Calculated properties

PBEsol run on NiCl2, sheet, on the lattice of ZnCl2 finished: EA = 5.51 eV
PBEsol run on CuAu-I Ga0.5Al0.5As, (001) biaxial strain, ε = +1% (remark: without LO-TO splitting) finished: highest-frequency Γ mode without LO–TO splitting = 361 cm-1
MACE-MPA-0 (machine-learned potential) run on ZrTa2N3 [I4/mmm] finished: enthalpy of formation = -1.22 eV/atom
PET-OMat-S (machine-learned potential) run on GaBNAs [R3m] finished: enthalpy of formation = -0.27 eV/atom